Simulation summary

Calculations on YPaAl$_{2}$C$_{3}$ (Cm, no. 8) with DFT (r2SCAN) yield a mass per unit volume of 6.74 g cm⁻³ and a cohesive energy of 6.27 eV atom⁻¹.
Calculations on Ca$_{3}$GaAs$_{3}$ (Pnma, no. 62) with DFT (r2SCAN) yield a mass per unit volume of 4.01 g cm⁻³, a decomposition energy (negative if stable) of -22 meV atom⁻¹ and a cohesive energy of 3.73 eV atom⁻¹. In the lab, it shows a density of 4.02 g/cm³ (orthorhombic, calculated from X-ray cell).
Calculations on BaCuSF (P4/nmm, no. 129) with r2SCAN+rVV10 yield a mass per unit volume of 5.61 g cm⁻³, a decomposition energy (negative if stable) of -17 meV atom⁻¹ and a cohesive energy of 4.90 eV atom⁻¹.
With DFT (r2SCAN), we obtain for K$_{2}$ZrTeO$_{6}$ (Fm-3m, no. 225) a mass per unit volume of 5.02 g cm⁻³, a decomposition energy (negative if stable) of -60 meV atom⁻¹ and a cohesive energy of 4.94 eV atom⁻¹.
Calculations on NaAs$_{3}$O$_{4}$Cl$_{2}$ (P1, no. 1) with r2SCAN+rVV10 yield a mass per unit volume of 3.84 g cm⁻³, a decomposition energy (negative if stable) of 53 meV atom⁻¹ and a cohesive energy of 3.80 eV atom⁻¹.
Calculations on LaBi$_{2}$O$_{4}$I (P4/mmm, no. 123) with r2SCAN+rVV10 yield a mass per unit volume of 8.05 g cm⁻³, a decomposition energy (negative if stable) of -66 meV atom⁻¹ and a cohesive energy of 4.88 eV atom⁻¹.
Calculations on LiCd$_{2}$BrCl$_{4}$ (Cm, no. 8) with r2SCAN+D4 yield a mass per unit volume of 3.91 g cm⁻³ and a decomposition energy (negative if stable) of 25 meV atom⁻¹.
With DFT (PBEsol), we obtain for NiAs-type ScTe a mass per unit volume of 5.84 g cm⁻³ and a N(E$_{F}$) of 0.79 per eV per atom. Experimentally, it has a density of 5.65 g/cm³ (hexagonal, 298 K).
Calculations on Ta$_{2}$AuBe$_{2}$ (P4/mbm, no. 127) with DFT (r2SCAN) yield a mass per unit volume of 14.15 g cm⁻³, a decomposition energy (negative if stable) of -26 meV atom⁻¹, a cohesive energy of 5.63 eV atom⁻¹ and a N(E$_{F}$) of 0.32 per eV per atom.
Calculations on Mn$_{2}$NbGe (I4/mmm, no. 139) with DFT (r2SCAN) yield a mass per unit volume of 7.50 g cm⁻³, a decomposition energy (negative if stable) of 168 meV atom⁻¹, a cohesive energy of 4.34 eV atom⁻¹ and a N(E$_{F}$) of 0.60 per eV per atom.
Calculations on Na$_{2}$PdF$_{4}$ (P2$_{1}$/c, no. 14) with r2SCAN+rVV10 yield a mass per unit volume of 4.07 g cm⁻³, a decomposition energy (negative if stable) of -23 meV atom⁻¹ and a cohesive energy of 3.81 eV atom⁻¹.
Calculations on Na$_{2}$TaNbS$_{4}$ (P-6m2, no. 187) with DFT (r2SCAN) yield a mass per unit volume of 5.24 g cm⁻³, a decomposition energy (negative if stable) of 0 meV atom⁻¹ and a cohesive energy of 4.95 eV atom⁻¹.
With DFT (r2SCAN), we obtain for LiMg3In2 (P4/mmm) a mass per unit volume of 3.93 g cm⁻³, a decomposition energy (negative if stable) of 47 meV atom⁻¹, a cohesive energy of 2.07 eV atom⁻¹ and a N(E$_{F}$) of 0.36 per eV per atom.
With DFT (r2SCAN), we obtain for Na$_{2}$CaB$_{2}$O$_{5}$ (C2, no. 5) a mass per unit volume of 2.48 g cm⁻³, a decomposition energy (negative if stable) of 153 meV atom⁻¹ and a cohesive energy of 5.57 eV atom⁻¹.
Calculations on zircon-type ScVO4 (I41/amd) with r2SCAN+rVV10 yield a mass per unit volume of 3.81 g cm⁻³, a decomposition energy (negative if stable) of -81 meV atom⁻¹ and a cohesive energy of 6.61 eV atom⁻¹. In the lab, ScVO4 (I41/amd) shows a density of 3600 kg/m³.
With DFT (r2SCAN), we obtain for Cs$_{2}$ZnCl$_{4}$ (Pnma, no. 62) a mass per unit volume of 3.34 g cm⁻³, a decomposition energy (negative if stable) of -24 meV atom⁻¹ and a cohesive energy of 3.13 eV atom⁻¹. When it is measured, the density is 3.329 g/cm³ (pycnometry).
With r2SCAN+rVV10, we obtain for LaTiTaO6 (Cm) a mass per unit volume of 6.22 g cm⁻³, a decomposition energy (negative if stable) of 39 meV atom⁻¹ and a cohesive energy of 7.33 eV atom⁻¹.
With r2SCAN+rVV10, we obtain for LaAuGe (P6$_{3}$mc, no. 186) a mass per unit volume of 9.60 g cm⁻³, a decomposition energy (negative if stable) of -44 meV atom⁻¹, a cohesive energy of 5.01 eV atom⁻¹ and a N(E$_{F}$) of 0.18 per eV per atom.
Calculations on LiTe$_{2}$ (Pa-3, no. 205) with DFT (PBE) yield a mass per unit volume of 5.20 g cm⁻³, a decomposition energy (negative if stable) of 175 meV atom⁻¹, a cohesive energy of 2.49 eV atom⁻¹ and a N(E$_{F}$) of 0.99 per eV per atom.
Calculations on CsSbAsF7 (P-1) with DFT (r2SCAN) yield a mass per unit volume of 3.96 g cm⁻³, a decomposition energy (negative if stable) of 28 meV atom⁻¹ and a cohesive energy of 3.76 eV atom⁻¹.
Calculations on CaIn$_{3}$ (P6$_{3}$/mmc, no. 194) (ISPIN = 1) with DFT (r2SCAN) yield a mass per unit volume of 6.16 g cm⁻³, a cohesive energy of 2.72 eV atom⁻¹ and a N(E$_{F}$) of 0.378 per eV per atom.
Calculations on CsGaH$_{4}$ (P4$_{2}$/nmc, no. 137) with DFT (r2SCAN) yield a mass per unit volume of 2.84 g cm⁻³, a decomposition energy (negative if stable) of -32 meV atom⁻¹ and a cohesive energy of 2.42 eV atom⁻¹.
With r2SCAN+rVV10, we obtain for CsHg$_{2}$ScCl$_{6}$ (C2/m, no. 12) a mass per unit volume of 4.90 g cm⁻³, a decomposition energy (negative if stable) of 54 meV atom⁻¹ and a cohesive energy of 3.20 eV atom⁻¹.
Calculations on NbO$_{2}$F (Cc, no. 9) with r2SCAN+rVV10 yield a mass per unit volume of 4.31 g cm⁻³, a decomposition energy (negative if stable) of 98 meV atom⁻¹ and a cohesive energy of 6.30 eV atom⁻¹. When NbO2F (cubic, Pm-3m) is measured, the density is 4 g/cm³ (298 K).